Na3MoF6 (space group P21/c) was studied in r²SCAN, where its mass per unit volume equals 3.55 g/cc, its ΔE vs. competing phases equals -13 meV atom⁻¹ and its atomization energy per atom equals 4.28 eV/atom.

Within GGA-PBEsol, Pd4Ni2Sc (space group Cmmm, No. 65) is found to have a mass per unit volume of 10.07 g/cc, a ΔE vs. competing phases of 42 meV atom⁻¹ and a N(EF) of 0.80 per eV per atom.

Fe4ZrMg (space group F-43m, No. 216) was studied in GGA-PBEsol, where its mass per unit volume equals 7.11 g/cc, its ΔE vs. competing phases equals -1 meV atom⁻¹ and its N(EF) equals 0.76 per eV per atom.

VNbTi2ZrN5 (space group R3m, No. 160) was studied in r²SCAN, where its mass per unit volume equals 6.56 g/cc, its ΔE vs. competing phases equals 118 meV atom⁻¹, its atomization energy per atom equals 6.60 eV/atom and its N(EF) equals 0.39 per eV per atom.

Mo3BN5 (space group P1) was studied in r²SCAN, where its mass per unit volume equals 6.07 g/cc, its ΔE vs. competing phases equals 84 meV atom⁻¹, its atomization energy per atom equals 5.88 eV/atom and its N(EF) equals 0.16 per eV per atom.

Ru2FeThB2 (space group P-6m2, No. 187) was studied in r²SCAN, where its mass per unit volume equals 9.15 g/cc, its ΔE vs. competing phases equals 659 meV atom⁻¹, its atomization energy per atom equals 5.81 eV/atom and its N(EF) equals 0.65 per eV per atom.

Within GGA-PBEsol, PdFe4Nb5 (space group C2/m, No. 12) is found to have a mass per unit volume of 9.24 g/cc, a ΔE vs. competing phases of 59 meV atom⁻¹ and a N(EF) of 1.11 per eV per atom.

MoScSbO6 (space group P-6m2, No. 187) was studied in r2SCAN+rVV10, where its mass per unit volume equals 4.08 g/cc, its ΔE vs. competing phases equals 274 meV atom⁻¹, its atomization energy per atom equals 5.54 eV/atom and its N(EF) equals 0.00 per eV per atom.

Experimentally, ThGe (Fm-3m) has a density of 9.17 g/cm³ (NaCl type, X-ray). Within r2SCAN+rVV10, ThGe (space group Fm-3m) is found to have a mass per unit volume of 9.04 g/cc, a ΔE vs. competing phases of -134 meV atom⁻¹, an atomization energy per atom of 6.11 eV/atom and a N(EF) of 0.24 per eV per atom.

Cu2Pb2O7 (space group Fd-3m, No. 227) was studied in r2SCAN+U, where its mass per unit volume equals 8.76 g/cc, its ΔE vs. competing phases equals 188 meV atom⁻¹ and its N(EF) equals 0.03 per eV per atom.

Within r²SCAN, TiAlScSrO6 (space group P21/c, No. 14) is found to have a mass per unit volume of 3.86 g/cc, a ΔE vs. competing phases of 32 meV atom⁻¹ and an atomization energy per atom of 6.59 eV/atom.

Within r²SCAN, Gd3Nb4O3 (space group C2/m) is found to have a mass per unit volume of 8.16 g/cc, a ΔE vs. competing phases of 85 meV atom⁻¹, an atomization energy per atom of 6.41 eV/atom and a N(EF) of 0.59 per eV per atom.